First-principles data

Calculations on CuZn2Ga6 (R3) with DFT-r2SCAN yield an orbital-resolved DOS at E_F for Cu 3d (eV⁻¹ per Cu atom) of 0.074, an orbital-resolved DOS at E_F for Zn 3d (eV⁻¹ per Zn atom) of 0.010, an orbital-resolved DOS at E_F for Ga 4s (eV⁻¹ per Ga atom) of 0.064 and an orbital-resolved DOS at E_F for Ga 4p (eV⁻¹ per Ga atom) of 0.32.